First-principles data

FeSi-type RuGe was studied in r²SCAN, where its lowest optical phonon at the zone centre (negative if imaginary) equals 120.9 cm⁻¹, its mean lattice thermal conductivity at 300 K equals 8.777 W/(m K) and its mean lattice thermal conductivity at 300 K with a single isotope of each element equals 9.127 W/(m K).
Within r²SCAN, In6AlAs6P in R3m is found to have a hole mass (harmonic mean over directions) of 0.085 m_e.
Within r²SCAN, molybdenum iron silicide (MoFe2Si) in I4/mmm is found to have a density of states within about 0.4 eV of the Fermi level of 0.728 states/eV per atom, a spin polarisation near the Fermi level of 39.51 %, a highest zone-centre vibration of the computed cell of 330.1 cm⁻¹ and a largest spin moment on one atom of 1.149 μB.
Rh2Bi2SeS in P2_1 was studied in PET-OMat-S+D3(BJ) (machine-learned potential), where its shear modulus (Hill average) equals 55.62 GPa, its Young's modulus (Hill average) equals 144.3 GPa, its highest zone-centre vibration of the computed cell equals 294.3 cm⁻¹, its energy of mixing from RhBiSe and RhBiS in the P213 structure equals 9.350 meV/atom, its Poisson's ratio (Hill average) equals 0.297 and its longitudinal speed of sound in a polycrystal equals 4.362 km/s.
NiAs-type magnesium telluride in P6_3/mmc was studied in RS-DDH, where its theoretical smallest direct gap equals 2.724 eV. In the lab, MgTe (zincblende, F-43m) shows a band gap of 3.4 eV (direct, low temperature).
Within PBEsol, YPd2Al3 in P6/mmm is found to have a lowest optical phonon at the zone centre (negative if imaginary) of 112.3 cm⁻¹.
Mg6SeTe5 in R3 was studied in PBE0 (remark: without LO-TO splitting), where its top optical phonon equals 279 cm-1.
rubidium mercury zinc fluoride (Rb2HgZnF6) in Fm-3m was studied in PBEsol, where its static permittivity equals 11.9.
Within HISS, NaBrCl2 in R-3m (remark: doubtful: it relaxed to a cell whose proportions differ from the given one's by over 8%) is found to have a volume of 27.0 Å³/atom.
Within HSEsol, SrSbAs in P3m1 (on the lattice of BaSbAs) is found to have a theoretical band gap of 0.00 eV.
the Mg-In compound MgIn8 in I4/mmm was studied in N12, where its volume equals 25.0 Å³/atom.
niobium platinum silicide (NbPtSi) in P4/nmm was studied in MACE-MPA-0 (machine-learned potential), where its elastic constant C44 equals 78.83 GPa, its Poisson's ratio (Hill average) equals 0.350, its longitudinal speed of sound in a polycrystal equals 5.383 km/s, its transverse speed of sound in a polycrystal equals 2.584 km/s and its elastic Debye temperature equals 346.0 K.
GaAl3P2As2 in Pmm2 was studied in r²SCAN, where its lattice constant a equals 3.943 Å, its lattice constant b equals 3.944 Å, its lattice constant c equals 11.13 Å, its density equals 3.478 g/cm³ and its mean distance to the nearest neighbour equals 2.406 Å.
Within PET-OMAD-S (machine-learned potential), scandium indium sulfide (ScInS2) in R3m (-3.6% biaxial strain in the (0001) plane, other dimensions held) is found to have an energy relative to the unstrained cell of 21.00 meV/atom and a mean in-plane stress, positive in tension of -4.704 GPa.
Within MACE-MPA-0 (machine-learned potential), the Mg-Rh-Ni-In compound MgRhNiIn in F-43m is found to have an energy of formation of -0.37 eV/atom.
Within SevenNet-l3i5 (machine-learned potential), the Ta-Ag-Al compound Ta2AgAl in I4/mmm is found to have a lowest optical phonon at the zone centre (negative if imaginary) of 95.79 cm⁻¹.
WPt3In2 in P4/mmm (on the lattice of WNi3In2) was studied in PBEsol, where its density of states within about 0.2 eV of the Fermi level equals 0.525 states/eV per atom.
ZrIrP in F-43m was studied in PBEsol (remark: doubtful), where its static permittivity equals 22.8.
Within r²SCAN, Tl2HSCl in P4mm is found to have a volume of 25.0 Å³/atom.
Within HSE12s, the Nb-Co compound NbCo2 in Fd-3m is found to have a theoretical band gap of 0.00 eV. As measured, NbCo2 (Fd-3m) has a band gap of 0 eV (MgCu2 type, a metal, no gap).
Within MACE-MPA-0 (machine-learned potential), Cr4Mg in I4/m is found to have a volume of 13.1 Å³/atom.
CdGaAsSe in R3m was studied in PET-OMat-S (machine-learned potential), where its lowest optical phonon at the zone centre (negative if imaginary) equals 43.13 cm⁻¹.
the Ta-Nb-Au compound Ta2Nb2Au in C2/m was studied in MACE-MPA-0 (machine-learned potential), where its volume equals 18.0 Å³/atom.
Within PET-MAD-S 1.6 (machine-learned potential), ScPt2Zn3 in P6/mmm (-0.5% biaxial strain in the (0001) plane) (remark: without LO-TO splitting) is found to have a top optical phonon of 301 cm-1.
antifluorite lithia was studied in HSE06, where its lattice constant a equals 4.566 Å, its density equals 2.084 g/cm³, its mean distance to the nearest neighbour equals 1.977 Å and its mean distance from Li to its 4 nearest neighbours equals 1.977 Å. Measurements on it find a = 4.62 Å (fluorite, X-ray diffraction) and a density of 2.013 g/cm³ (CaF2 type).
PMCA copper zinc tin sulfide (-1.2% biaxial strain in the (001) plane) was studied in HSEsol, where its theoretical band gap equals 1.16 eV.
Within OFR2, the Fe-Co-Ni compound FeCoNi2 in P4/mmm (+2% biaxial strain in the (001) plane, other dimensions held) is found to have a net moment of 1.44 μB/atom.
Mo2Ru2CN in Pm was studied in HSE06, where its theoretical band gap equals 0.00 eV.
Within r²SCAN, the Pd-Pt-Ag-Al compound PdPtAgAl in I4/mmm (on the lattice of PdPtAgGa) is found to have a density of states within about 0.2 eV of the Fermi level of 0.268 states/eV per atom.
sodium barium tin bromide (Na2BaSnBr6) in R3 was studied in r²SCAN, where its static permittivity equals 10.7.
Within PET-MAD-S 1.6 (machine-learned potential), InGa3P2Sb2 in P-4m2 (-3% biaxial strain in the (001) plane) is found to have a lowest optical phonon at the zone centre (negative if imaginary) of 53.28 cm⁻¹.
ordered Sn0.5Ge0.5N in P6_3/mmc was studied in r²SCAN, where its lowest optical phonon at the zone centre (negative if imaginary) equals -72.02 cm⁻¹.